With optB88-vdW//rev-vdW-DF2, we obtain for the overall deposition reaction WCl6(g) + 2 (CH3)2NNH2(g) → W(s) + 2 CH3NCH2(g) + N2(g) + 6 HCl(g) (remark: this method missed its lab check, putting depositions too far uphill) an E_elec(products) − E_elec(reactants) of 2.57 eV, a Gibbs free energy of reaction at 200 °C and 1 bar partial pressure of each gas of -2.47 eV, a Gibbs free energy of reaction at 300 °C and 1 bar partial pressure of each gas of -3.35 eV and a Gibbs free energy of reaction at 400 °C and 1 bar partial pressure of each gas of -4.24 eV.
With optB88-vdW//rev-vdW-DF2, we obtain for the reaction Mo((CH3)3CN)2(N(CH3)2)2(g) + CH3CH(CH3)OH(g) → Mo(s) + 2 CH3C(CH3)NH(g) + CH3C(CH3)O(g) + 2 CH3NCH2(g) + 2 CH4(g) (remark: this method missed its lab check, putting depositions too far uphill) an E_elec(products) − E_elec(reactants) of 2.83 eV, a Gibbs free energy of reaction at 200 °C and 1 bar partial pressure of each gas of -1.46 eV, a Gibbs free energy of reaction at 300 °C and 1 bar partial pressure of each gas of -2.26 eV and a Gibbs free energy of reaction at 400 °C and 1 bar partial pressure of each gas of -3.05 eV.
Calculations on the reaction Co(acac)3(g) + 2/3 Si3H8(g) → CoSi2(s) + 3 CH3CCH(g) + 6 CO(g) + 43/6 H2(g) (acac: acetylacetonate) with r²SCAN+rVV10//rev-vdW-DF2 (remark: this method missed its lab check, putting depositions too far uphill) yield an E_elec(products) − E_elec(reactants) of 14.91 eV, a Gibbs free energy of reaction at 200 °C and 1 bar partial pressure of each gas of 3.11 eV, a Gibbs free energy of reaction at 300 °C and 1 bar partial pressure of each gas of 1.03 eV and a Gibbs free energy of reaction at 400 °C and 1 bar partial pressure of each gas of -1.06 eV.
Calculations on the reaction Co(acac)2(g) + Si2H6(g) → Co(s) + 2 SiH3OC(CH3)(CHC(CH3)(O))(g) (acac: acetylacetonate) with rev-vdW-DF2 (remark: this method missed its lab check, putting depositions too far uphill) yield an E_elec(products) − E_elec(reactants) of -1.20 eV, a Gibbs free energy of reaction at 200 °C and 1 bar partial pressure of each gas of -1.24 eV, a Gibbs free energy of reaction at 300 °C and 1 bar partial pressure of each gas of -1.26 eV and a Gibbs free energy of reaction at 400 °C and 1 bar partial pressure of each gas of -1.28 eV.
Calculations on the reaction Ni(CH2CHCH2)2(g) → Ni(s) + 4/3 CH3CHCH2(g) + C2H2(g) with rev-vdW-DF2 (remark: this method missed its lab check, putting depositions too far uphill) yield an E_elec(products) − E_elec(reactants) of 0.97 eV, a Gibbs free energy of reaction at 200 °C and 1 bar partial pressure of each gas of -0.19 eV, a Gibbs free energy of reaction at 300 °C and 1 bar partial pressure of each gas of -0.42 eV and a Gibbs free energy of reaction at 400 °C and 1 bar partial pressure of each gas of -0.64 eV.
Calculations on the reaction Sc(MeCp)3(g) + SiHCl3(g) → ScSi(s) + 3 cyclo[C(CH2)CHCHCHCH](g) + 1/2 H2(g) + 3 HCl(g) with optB88-vdW//rev-vdW-DF2 (remark: this method missed its lab check, putting depositions too far uphill) yield an E_elec(products) − E_elec(reactants) of 7.98 eV, a Gibbs free energy of reaction at 200 °C and 1 bar partial pressure of each gas of 4.38 eV, a Gibbs free energy of reaction at 300 °C and 1 bar partial pressure of each gas of 3.73 eV and a Gibbs free energy of reaction at 400 °C and 1 bar partial pressure of each gas of 3.09 eV.
With rev-vdW-DF2, we obtain for the reaction Ti(N(CH3)2)3Cp(g) + 2 SiH3N(CH3)2(g) → TiSi2(s) + CpH(g) + 3 HN(CH3)2(g) + 2 CH3NCH2(g) + 2 H2(g) (remark: this method missed its lab check, putting depositions too far uphill) an E_elec(products) − E_elec(reactants) of 3.20 eV, a Gibbs free energy of reaction at 200 °C and 1 bar partial pressure of each gas of -0.26 eV, a Gibbs free energy of reaction at 300 °C and 1 bar partial pressure of each gas of -0.95 eV and a Gibbs free energy of reaction at 400 °C and 1 bar partial pressure of each gas of -1.63 eV.
With RPBE//rev-vdW-DF2, we obtain for the reaction Ru(chd)(CO)3(g) + 3 H2O(g) → Ru(s) + C6H6(g) + 3 CO2(g) + 4 H2(g) (chd: 1,3-cyclohexadiene) (remark: this method missed its lab check, putting depositions too far uphill) an E_elec(products) − E_elec(reactants) of 0.06 eV, a Gibbs free energy of reaction at 200 °C and 1 bar partial pressure of each gas of -2.75 eV, a Gibbs free energy of reaction at 300 °C and 1 bar partial pressure of each gas of -3.18 eV and a Gibbs free energy of reaction at 400 °C and 1 bar partial pressure of each gas of -3.62 eV.